First-principles data

With DD-r2SCAN, we obtain for the V_Si–V_Si center in 4H-SiC (Si(k) and Si(k) sites, total magnetization 2 μ_B (q = 0) and 3 μ_B (q = -1)) (remark: the same atoms are lower as another defect; the spin is unsure; may be a broken-symmetry spin state; from an extrapolated curve; such barriers missed their lab check, and real ones can be far lower) a classical hole-capture energy barrier from the crossing of the configuration-coordinate curves, initial charge -1 of 1.25 eV.